* Ag2 Mg9 Sr1 (P6/mmm), Cu_Ag, sublattice concentration 1/12: BEEF-vdW (remark: doubtful: it includes the strain energy of another functional's geometry) energy of substitution 0.2 eV
* Sn4 Y3 (Cmcm): PBEsol volume 26 Å^3/atom
* Sc2N (I41/amd), (001) surface, 11.8 Å film: r²SCAN surface energy γ 1.3 J m⁻²
* BN (F-43m), C substituting for N, 1 in 27: BLYP (remark: doubtful: it includes the strain energy of another functional's geometry) energy of substitution 3.9 eV